compound, space group, theory, interband ε2 (3 eV), interband ε2 (5 eV)
monoclinic Cu2Au2Ga, C2/c, r2SCAN, 8.4, 5.4